With optB88-vdW//rev-vdW-DF2, we obtain for CH3CHOH/Mo(110) (remark: the same calculation in rev-vdW-DF2 missed its lab check) an energy of formation from CH4(g), H2O(g) and H2(g) of 0.97 eV.
Calculations on O-precovered Ru(0001) (9.8 O per nm²) with adsorbed CH2CNC (slab area 1.02 × 10⁻¹⁴ cm² per cell) with RPBE//rev-vdW-DF2 (remark: the same calculation in rev-vdW-DF2 missed its lab check on clean surfaces) yield an energy of formation from CH4(g), NH3(g) and H2(g) of 6.92 eV and a weakening of adsorption relative to the clean surface (positive if weaker) of 1.74 eV.